formula, space group, theory, computed bandgap energy [eV]
Ag3TaS2Te2, Cmm2, GGA-PBE, 1.4